Calculated properties

PBE run on tetragonal Ni4Co3Fe3 [P4mm], -2% uniaxial deformation along [001] finished: calculated energy band gap = 0.00 eV
RPBE run on α-NiS, P63/mmc symmetry prior to optimization (remark: doubtful: it includes the strain energy of another functional's geometry) finished: relative energy vs. the P-3m1 polymorph = 0.01 meV/atom
PBEsol run on monoclinic Mg2SSe [Cm] finished: D_calc = 2.732 g cm⁻³, mean distance to the closest neighbouring atom = 2.480 Å, a-axis length = 15.00 Å, cell length b = 4.123 Å, lattice constant c = 7.134 Å, conventional unit-cell parameter β = 118.4 degrees
PBE run on W2S3Se, ultrathin sheet, uniaxial ε = +4% along the shortest lattice translation finished: in-plane strain perpendicular to the loading direction = -0.899 %
GFN1-xTB (tight binding) run on trigonal TaSi5C6 [P3m1], +1% biaxial strain parallel to (0001) finished: mean atomic volume = 11.9 Å^3/atom
PBE run on tetragonal HgCdSe2 [P-4m2] finished: Voigt–Reuss–Hill shear modulus = 14.33 GPa, Young's modulus (Voigt–Reuss–Hill average) = 38.78 GPa, elastic stiffness constant C11 = 68.00 GPa, elastic stiffness constant C12 = 25.82 GPa, elastic stiffness constant C13 = 38.65 GPa, elastic stiffness constant C33 = 54.49 GPa
PET-OMAD-S (machine-learned potential) run on tetragonal SnHfLaNaO6 [I-4], -1.6% uniaxial deformation along [110] finished: mean atomic volume = 13.0 Å^3/atom
PBE+SOC run on tetragonal Sn2CdCa [P4/mmm], +1.2% biaxial strain parallel to (001) finished: D(E) averaged from about 0.2 eV below to about 0.2 eV above EF = 0.415 states/eV per atom